First-principles data

When the (100) surface of Cd2ZnSSe2 in I-4m2 (6.3 Å film) is calculated with DFT (PBE), the ionization potential (IP) is 5.66 eV. When the (11$\bar{2}$0) surface plane of GeSi$_{3}$C$_{3}$Sn in P3m1 (8.5 Å thin film) is calculated with PET-OMAD-S (machine-learned potential), the surface energy γ is 1.03 J m⁻². We ran PBE+D3(BJ) on a neutral Cd vacancy in CdMgS2 in P3m1 (36-atom cell) and found that its net spin magnetic moment per cell is 1.988 μ_B and its maximum local spin moment is 0.219 μ_B. We ran DFT (PBEsol) on the (010) surface of Nb2AsP in Imm2 (3.4 Å film) and found that its surface energy γ is 2.14 J m⁻². Experimentally, Pt (Fm-3m) has a mean surface energy of 2.28 J/m² (at the melting point). We ran DFT (PBEsol) on the (11$\bar{2}$0) surface plane of hexagonal close-packed platinum (9.7 Å thin film) (remark: doubtful: it includes the strain energy of another functional's geometry) and found that its surface energy γ is 2.09 J m⁻². When a sheet of BiSbSeTe2 in R3m (1 layer) is calculated with LAK (remark: doubtful: differences from other cells or methods may come from unequal k-meshes, smearings or other settings), the directionally averaged hole effective mass (harmonic mean) is 0.308 m_0. We ran PW91 on InScO$_{3}$ in C2/m and found that its theoretical E$_{g}$ is 2.57 eV. We ran DFT (PBEsol) on the (100) surface plane of SnPb$_{3}$Se$_{2}$Te$_{2}$ in C2/m (14.4 Å thin film) and found that its E$_{vac}$ − E$_{CBM}$ is 3.66 eV. We ran r2SCAN+rVV10 on the Co$_\text{Cu}$ defect in CuHFCl in R3m (-1% biaxial strain in the (0001) plane (indexed on the ordered cell), 1 in 8) and found that its net spin magnetic moment per cell is 2 μ_B and its maximum local spin moment is 1.842 μ_B. When a neutral Te-on-Se antisite (site 4 of 6) in HfTaSe3Te in Pm (24-atom cell, from the pure elements) is calculated with PBE+D3(BJ), the E$_{form}$ is 0.84 eV. We ran DFT (PBE) on the V$_\text{Ge}^{×}$ defect (site 2 of 4) in ordered Ge$_{0.8}$Si$_{0.2}$ in C2/m (simulation box of 30 atoms) and found that its theoretical E$_{LUMO}$ − E$_{HOMO}$ is 0.000 eV. When a neutral Si vacancy in LaNiSi in I41md (30-atom cell) is calculated with DFT-LDA, the mean outward relaxation of the nearest neighbours around the defect is 0.243 angstrom and the largest displacement magnitude among host-lattice atoms is 0.253 angstrom. When the Nb$_\text{W}$ defect in ordered W$_{0.5}$Mo$_{0.5}$S$_{1.5}$Te$_{0.5}$ in P3m1 (-1.5% biaxial strain in the (0001) plane (indexed on the ordered cell), 1 in 4) is calculated with PBE+D3(BJ) (remark: doubtful: the moment doesn't fit the electron count, so bands are partly filled on this k-mesh), the theoretical widest gap in the density of states around E$_{F}$ is 0.412 eV and the theoretical E$_{LUMO}$ − E$_{HOMO}$ is 0.000 eV. When a two-dimensional crystal of TiSSe in P3m1 (3-layer-thick film) is calculated with r2SCAN+D3(BJ), the theoretical E$_{g}$ is 0.00 eV. We ran SevenNet-l3i5 (machine-learned potential) on Ge7C in Cm and found that its formation energy per atom is 0.27 eV per atom. When a two-dimensional crystal of ordered W$_{0.5}$Mo$_{0.5}$Se$_{2}$ in Pmmn (1 monolayer) is calculated with HSE06@PBE, the ionization potential (IP) is 5.32 eV.